RPBE//rev-vdW-DF2 predicts that SiH2I adsorbate on delta-Ni2Si(100) indexed with b < a < c, Ni termination, precovered with I at 5.7 nm⁻² (surface cell area 1.05 nm²) (remark: the same calculation in rev-vdW-DF2 missed its lab check on clean surfaces; an adsorbed state may be short-lived; a pose with a barely broken bond is lower) has an adsorption energy difference from the bare surface (positive if weaker) of 2.26 eV.
r²SCAN+rVV10//rev-vdW-DF2 predicts that chd adsorbed on Mo(110) precovered with 1.7 PhEt per nm² (1.75 nm² cell, PhEt: ethylbenzene, chd: 1,3-cyclohexadiene) (remark: the same calculation in rev-vdW-DF2 missed its lab check on clean surfaces; the search may have missed a lower arrangement of the layer; the clean surface's cell may differ in width) has an adsorption energy difference from the bare surface (positive if weaker) of 0.51 eV.